With PET-OMat-S (machine-learned potential), we obtain for rhombohedral Zn2CdMg2S5 [No. 160] an average volume per atom of 22.5 Å3/atom.

Calculations on Cr3Si-type V3As with r2SCAN yield a calculated VBM–CBM gap of 0.00 eV. Measurements on it find a band gap of 0 eV (A15, a metal, no gap).

Calculations on tetragonal Pb2SeS [No. 123] with rSCAN yield an ω_max(Γ) of the simulation cell of 95.86 1/cm and an energy of mixing ΔE_mix (reference states: PbS and PbSe, both in space group Fm-3m) of 13.75 meV/atom.

Calculations on the face-centered cubic zirconium(001) surface (11.2 Å film) with LDA yield a work function φ of 4.18 eV. When Zr (α, P63/mmc) is measured, the work function is 4.05 eV.

With PBE, we obtain for As substituting for Se in a sheet of Sb2SeTe2 (under +1.2% of biaxial strain in its plane, 1 in 7) a unit cell dimension a of 4.283 Å, a vertical distance between the top and bottom atoms of 7.023 Å, an average distance from the dopant site to its 6 nearest neighbors of 2.978 Å and a relative variation of the area per atom of 0.000 %.

With r2SCAN, we obtain for RbNiCl3 [P63/mmc] (remark: not the ground state) a largest atomic spin magnetic moment of 1.593 Bohr magnetons. Measurements on it find an ordered moment of 1.6 μB (for Ni, extrapolated to 0 K).

Calculations on a sheet of InGaSe2 [Cm] (2 layers) with LDA yield an ionization potential of 5.65 eV.

Calculations on the orthorhombic Ti2SiGe(100) surface [No. 31] (9.2 Å film) with MACE-MPA-0 (machine-learned potential) yield a surface energy σ of 1.73 J m⁻².

With PBE, we obtain for the tetragonal TiCu4S4(001) surface [No. 121] (10.7 Å film) a surface energy σ of 0.26 J m⁻².

With r2SCAN, we obtain for Nb2TiMoS8 [Pm] an enthalpy of formation of -1.02 eV per atom.

With PBEsol, we obtain for a substitutional Ga impurity at the Si site (GaSi) in tetragonal tungsten silicide (10% Ga) a unit cell dimension a of 3.207 Å, a lattice parameter c of 7.895 Å, an average distance from the dopant site to its 10 nearest neighbors of 2.644 Å and a relative change in volume per atom of 1.128 %.

With PBEsol, we obtain for cubic Sc3Li [No. 221] a calculated density of 2.630 g cm⁻³, a mean NN distance of 3.163 Å, a unit cell dimension a of 4.474 Å, a mean bond length at the Sc site for 12-fold coordination of 3.163 Å and a mean bond length at the Li site for 12-fold coordination of 3.163 Å.

With PET-OMAD-S (machine-learned potential), we obtain for the monoclinic IrTiSi2(010) surface [No. 11] (8.0 Å film) a surface energy σ of 1.58 J m⁻².

Calculations on tetragonal CuW [No. 129] with PET-OMat-S (machine-learned potential) yield an average volume per atom of 14.3 Å3/atom.

With PBEsol, we obtain for the (11-20) surface of WMoN [R3m] (4.3 Å film) a work function φ of 4.22 eV.

Calculations on tetragonal Pb5SeTe4 [No. 139] with PET-MAD-S 1.6 (machine-learned potential) yield an enthalpy of formation of -0.54 eV per atom.